DFT results

Task: estimate the r²SCAN result for VNb3 (Fm-3m) (on the lattice of TiNb3) (remark: doubtful).
Answer: electron-phonon resistivity at 300 K 38.1 μΩ-cm

Q: What does MACE-MPA-0+D3(BJ) (machine-learned potential) give for RhClBr2 (C2/m)?
A: The G_H is 14.41 GPa, the E_Hill is 37.04 GPa, the highest Gamma-point phonon wavenumber of the calculated cell is 275.9 cm-1 and the Poisson's ratio (Hill) is 0.286.